With RPBE, we obtain for Sn3Ge3N8 (space group No. 5) (uniaxially strained by +0.5% along [100]) a mean electron effective mass of 0.13 m_e.

With MACE-MPA-0 (machine-learned potential), we obtain for TaNiAl2 (space group No. 225) a longitudinal speed of sound in a polycrystal of 4.588 km/s, a transverse speed of sound in a polycrystal of 1.602 km/s and an elastic Debye temperature of 223.8 K.

With GGA-PBEsol, we obtain for Ti3AlC2 (space group No. 194) (+3% strain along the [0001] axis, no transverse cell relaxation) a density of states within about 0.4 eV of the Fermi level of 0.342 states/eV per atom, an energy relative to the unstrained cell of 10.04 meV/atom and a uniaxial stress, positive in tension of 8.508 GPa.

With PW91+U, we obtain for LaTiO2Te (space group No. 123) a density of states within about 0.2 eV of the Fermi level of 0.345 states/eV per atom, a spin polarisation near the Fermi level of 68.27 % and a largest spin moment on one atom of 0.579 μB.

With rev-vdW-DF2, we obtain for PbGeF2I2 (space group No. 166) a computed band gap of 1.4 eV.

Calculations on Co3Cu3Sn2 (space group No. 25) (uniaxially strained by +1.2% along [100]) with SevenNet-0 (machine-learned potential) yield a volume of 14 Å³/atom.

With GGA-PBE, we obtain for Co2Al13Cd (space group No. 38) a lattice constant a of 8.550 Å, a lattice constant b of 5.282 Å, a lattice constant c of 11.73 Å, a density of 3.643 g/cm³, a mean distance to the nearest neighbour of 2.543 Å and a shortest distance from Co to its first shell of neighbours of 2.428 Å.

With GGA-PBEsol, we obtain for MgZnO2 (space group No. 166) a static dielectric constant of 16.

Calculations on K2NiF4-type Ba2SnO4 with r2SCAN meta-GGA yield a computed band gap of 3.4 eV.

Calculations on Mg2CaSn2S5 (space group No. 139) with SevenNet-0 (machine-learned potential) yield a lowest optical phonon at the zone centre (negative if imaginary) of 27.07 cm⁻¹.

With GGA-PBEsol, we obtain for B2 HfCo (space group Pm-3m) (remark: not the ground state; doubtful) a net magnetic moment of 0.2 μB/atom.

Calculations on cyclododecasulfur (S) with HSE06@PBE yield a computed smallest direct gap of 3.304 eV.

With MACE-MPA-0 (machine-learned potential), we obtain for Ta2O5 (space group No. 65) (remark: doubtful) an energy relative to the Pmm2 structure of -42.10 meV/atom.

Calculations on Al3InN4 (space group P-43m) (on the lattice of InGa3N4) with GGA-PBE yield a mean distance to the nearest neighbour of 2.002 Å and a mean distance from the Al site to its 4 nearest neighbours of 1.977 Å.

With GGA-PBEsol, we obtain for TiTaSi2 (space group No. 187) (uniaxially strained by -1.2% along [001]) (remark: without LO-TO splitting) a highest zone-center phonon frequency of 416 cm-1.

With MACE-MPA-0 (machine-learned potential), we obtain for ScInN2 (space group No. 166) ((0001) plane strained biaxially by -2%) a lowest optical phonon at the zone centre (negative if imaginary) of 110.7 cm⁻¹.